{"compound": "amorphous InGaZnO4 generated with a cooling rate of 270 K/ps", "system": "O atom (neighbours Ga at 1.83 Å (which has 4 O), Zn at 1.83 Å (3 O), Zn at 1.94 Å (4 O); 2.72 Å from the defect) at an O vacancy holding one H (charge -1; as H on metal; the missing O was bonded to 1 In, 1 Ga and 2 Zn; nearest metals Ga at 1.9 Å, Zn at 2.4 Å, Zn at 2.5 Å, In at 2.9 Å and Ga at 3.4 Å)", "method": "r2SCAN meta-GGA", "remark": "such values missed their lab check; a learned potential made the glass; it may ionize in a larger cell; metals trap two of the electrons, and in HSE06 such forms are almost never as stable as charge +1", "C_Q(¹⁷O) [MHz]": 4.31, "quadrupolar asymmetry parameter η_Q": 0.48}
{"compound": "a-InGaZnO (In:Ga:Zn = 2:1:3)", "system": "O atom (bonded to 2 In and 1 Zn; to 3 In and 1 Zn without the defect; 2.92 Å from the defect) at an O vacancy holding one H (charge -1; as H on metal; the missing O was bonded to 2 In and 2 Zn; nearest metals Zn at 1.9 Å, In at 1.9 Å, Zn at 2.3 Å, In at 2.6 Å and Zn at 3.7 Å)", "method": "LAK on r2SCAN geometries", "remark": "such values missed their lab check; a learned potential made the glass; it may ionize in a larger cell; metals trap two of the electrons, and in HSE06 such forms are almost never as stable as charge +1", "C_Q(¹⁷O) [MHz]": -3.97}
{"compound": "a-InGaZnO (In:Ga:Zn = 2:3:1)", "system": "O atom (bonded to 1 In, 2 Ga and 1 Zn at 1.87 to 2.09 Å), sample 2, generated by quenching, no defect introduced", "method": "LAK on r2SCAN geometries", "remark": "such values missed their lab check; a learned potential made the glass", "C_Q(¹⁷O) [MHz]": 1.92}
{"compound": "a-InGaZnO (In:Ga:Zn = 3:2:1)", "system": "O atom (bonded to 3 In and 1 Zn; 3.95 Å from the defect) at interstitial H (charge -1; as a hydroxyl; nearest metals Zn at 2.3 Å, In at 2.5 Å, Ga at 2.6 Å, In at 2.8 Å and In at 3.4 Å)", "method": "HSE06 on r2SCAN geometries", "remark": "such values missed their lab check; a learned potential made the glass; it may ionize in a larger cell; metals trap two of the electrons, and in HSE06 such forms are almost never as stable as charge +1", "C_Q(¹⁷O) [MHz]": -2.03}
{"compound": "amorphous In-Zn-O with In:Zn = 1:5", "system": "O atom (bonded to 4 Zn; 3.42 Å from the defect) at an O vacancy holding two H (charge +2; as one H on metal and a hydroxyl; the missing O was bonded to 1 In and 3 Zn; nearest metals Zn at 1.9 Å, Zn at 2.2 Å, In at 2.3 Å, Zn at 2.8 Å and Zn at 3.1 Å)", "method": "HSE06 on r2SCAN geometries", "remark": "such values missed their lab check; a learned potential made the glass", "C_Q(¹⁷O) [MHz]": -2.23}
{"compound": "a-InGaZnO (In:Ga:Zn = 2:1:1)", "system": "O atom (bonded to 2 In and 1 Ga; 3.49 Å from the defect) at an O vacancy holding one H (charge -1; as H on metal; the missing O was bonded to 2 In and 2 Zn; nearest metals Zn at 1.5 Å, Zn at 2.1 Å, In at 2.5 Å, In at 2.5 Å and In at 2.9 Å)", "method": "LAK on r2SCAN geometries", "remark": "such values missed their lab check; a learned potential made the glass; it may ionize in a larger cell; metals trap two of the electrons, and in HSE06 such forms are almost never as stable as charge +1; includes a lasting rearrangement of the glass", "C_Q(¹⁷O) [MHz]": 4.49}
{"compound": "amorphous In-Ga-Zn oxide (In:Ga:Zn = 2:2:1)", "system": "O atom (bonded to 3 In and 1 Ga; 2.56 Å from the defect) at interstitial H (charge -1; as a hydroxyl; nearest metals Ga at 2.4 Å, In at 2.6 Å, In at 2.6 Å, In at 2.6 Å and In at 2.9 Å)", "method": "r2SCAN meta-GGA", "remark": "such values missed their lab check; a learned potential made the glass; it may ionize in a larger cell; metals trap two of the electrons, and in HSE06 such forms are almost never as stable as charge +1", "C_Q(¹⁷O) [MHz]": 3.27, "quadrupolar asymmetry parameter η_Q": 0.16}
{"compound": "a-InGaZnO (In:Ga:Zn = 4:2:3)", "system": "O atom (bonded to 2 In and 2 Zn; 3.57 Å from the defect) at an O vacancy holding two H (charge +2; as one H on metal and a hydroxyl; the missing O was bonded to 4 In; nearest metals In at 2.1 Å, In at 2.3 Å, In at 2.6 Å, In at 2.6 Å and In at 3.3 Å)", "method": "LAK on r2SCAN geometries", "remark": "such values missed their lab check; a learned potential made the glass", "C_Q(¹⁷O) [MHz]": -4.04}
{"compound": "In2O3 with an amorphous structure", "system": "O atom (bonded to 4 In; 3.00 Å from the defect) at interstitial H (charge -1; as H on metal; nearest metals In at 1.8 Å, In at 1.9 Å, In at 2.8 Å, In at 2.9 Å and In at 3.5 Å)", "method": "r2SCAN meta-GGA", "remark": "such values missed their lab check; a learned potential made the glass; usually not the lowest form at this charge", "C_Q(¹⁷O) [MHz]": -2.72, "quadrupolar asymmetry parameter η_Q": 0.63}
{"compound": "a-InGaZnO (In:Ga:Zn = 4:1:1)", "system": "O atom (bonded to 2 Ga and 1 Zn; 2.39 Å from the defect) at interstitial H (charge -1; as a hydroxyl; nearest metals Zn at 2.5 Å, In at 2.8 Å, In at 2.8 Å, Ga at 3.0 Å and Ga at 3.1 Å)", "method": "r2SCAN meta-GGA", "remark": "such values missed their lab check; a learned potential made the glass; it may ionize in a larger cell; metals trap two of the electrons, and in HSE06 such forms are almost never as stable as charge +1; the sign means little, as η is near 1", "C_Q(¹⁷O) [MHz]": 4.80, "quadrupolar asymmetry parameter η_Q": 0.91}
{"compound": "amorphous In-Zn-O with In:Zn = 1:2", "system": "O atom (bonded to 2 In and 1 Zn; 3.99 Å from the defect) at an O vacancy holding one H (charge -1; as H on metal; the missing O was bonded to 2 In and 2 Zn; nearest metals Zn at 1.9 Å, Zn at 2.0 Å, In at 2.2 Å, In at 2.4 Å and Zn at 3.3 Å)", "method": "r2SCAN meta-GGA", "remark": "such values missed their lab check; a learned potential made the glass; it may ionize in a larger cell; metals trap two of the electrons, and in HSE06 such forms are almost never as stable as charge +1; the sign means little, as η is near 1", "C_Q(¹⁷O) [MHz]": -2.10, "quadrupolar asymmetry parameter η_Q": 0.96}
{"compound": "amorphous In-Zn-O with In:Zn = 1:3", "system": "O atom (bonded to 2 In and 2 Zn; to 2 In and 1 Zn without the defect; 2.94 Å from the defect) at interstitial H (charge +1; as a hydroxyl; nearest metals Zn at 2.5 Å, Zn at 2.5 Å, Zn at 2.6 Å, Zn at 2.6 Å and Zn at 2.6 Å)", "method": "HSE06 on r2SCAN geometries", "remark": "such values missed their lab check; a learned potential made the glass; includes a lasting rearrangement of the glass; the sign means little, as η is near 1", "C_Q(¹⁷O) [MHz]": -3.47}
{"compound": "a-InGaZnO (In:Ga:Zn = 1:3:6)", "system": "O atom (bonded to 1 In, 1 Ga and 1 Zn; 3.91 Å from the defect) at an O vacancy holding two H (charge +2; as one H on metal and a hydroxyl; the missing O was bonded to 1 In, 1 Ga and 1 Zn; nearest metals Ga at 2.1 Å, Zn at 2.5 Å, In at 2.7 Å, Zn at 3.3 Å and Ga at 3.5 Å)", "method": "r2SCAN meta-GGA", "remark": "such values missed their lab check; a learned potential made the glass", "C_Q(¹⁷O) [MHz]": 6.17, "quadrupolar asymmetry parameter η_Q": 0.36}
{"compound": "amorphous In-Zn-O with In:Zn = 2:1", "system": "O atom (bonded to 4 In at 2.15 to 2.19 Å), sample 2, generated by quenching, no defect introduced", "method": "LAK on r2SCAN geometries", "remark": "such values missed their lab check; a learned potential made the glass", "C_Q(¹⁷O) [MHz]": 1.83}
{"compound": "amorphous In-Ga-Zn oxide (In:Ga:Zn = 5:1:6)", "system": "O atom (bonded to 3 In and 1 Zn; 3.36 Å from the defect) at interstitial H (charge -1; as a hydroxyl; nearest metals In at 2.2 Å, Zn at 2.4 Å, Zn at 2.5 Å, In at 2.5 Å and In at 2.9 Å)", "method": "r2SCAN meta-GGA", "remark": "such values missed their lab check; a learned potential made the glass; metals trap two of the electrons, and in HSE06 such forms are almost never as stable as charge +1; includes a lasting rearrangement of the glass", "C_Q(¹⁷O) [MHz]": -1.49, "quadrupolar asymmetry parameter η_Q": 0.68}
{"compound": "a-InGaZnO (In:Ga:Zn = 3:1:1)", "system": "O atom (bonded to 4 Zn; 3.02 Å from the defect) at an O vacancy (charge 0; the missing O was bonded to 1 In and 3 Zn; nearest metals In at 1.2 Å, Zn at 2.0 Å, Zn at 2.4 Å, Zn at 2.8 Å and Zn at 3.3 Å)", "method": "LAK on r2SCAN geometries", "remark": "such values missed their lab check; a learned potential made the glass; the sign means little, as η is near 1", "C_Q(¹⁷O) [MHz]": 0.86}